- amorphous Al2O3 between Mo(110) electrodes with 6.2 more O per nm², model's 2 Mo atoms bonded to six Mo and three O in the electrode in a stack: PBEsol on r2SCAN geometries (remark: atoms' shifts narrowly missed their lab check; one small model of the interface; the stack has a lower, rebuilt form) mean initial-state Mo 3d binding-energy shift (relative to the mean line inside the electrode) 0.63 eV, lowest initial-state Mo 3d binding-energy shift (relative to the mean line inside the electrode) 0.62 eV, highest initial-state Mo 3d binding-energy shift (relative to the mean line inside the electrode) 0.64 eV
- monoclinic-phase HfO2(010) capacitor with Mo(110) electrodes and 5.6 excess O atoms per nm², model's 2 Mo atoms bonded to ten Mo and two O in the electrode in a stack: PBEsol on r2SCAN geometries (remark: atoms' shifts narrowly missed their lab check; one small model of the interface) mean initial-state Mo 3d binding-energy shift (relative to the mean line inside the electrode) 0.22 eV, lowest initial-state Mo 3d binding-energy shift (relative to the mean line inside the electrode) 0.20 eV, highest initial-state Mo 3d binding-energy shift (relative to the mean line inside the electrode) 0.24 eV